DFT results

PBEsol gives Cr<sub>2</sub>Ti<sub>3</sub>NbN<sub>6</sub> (#156) (remark: doubtful: the cell isn't fully relaxed) a density of electronic states g(E) within roughly 0.4 eV on either side of the Fermi level of 0.468 states/eV per atom, a spin polarization near E<sub>F</sub> of 9.49 % and a maximum atom-resolved spin moment of 2.009 Bohr magnetons.